{"compound": "Cl4H4InN", "space_group": "I41/a, no. 88", "method": "r²SCAN+rVV10", "n(In 5p) per atom summed over filled states": 0.8, "occupied In 5p band centre relative to the VBM [eV]": -1.98, "n(Cl 3p) per atom summed over filled states": 5.5, "occupied Cl 3p band centre relative to the VBM [eV]": -0.96}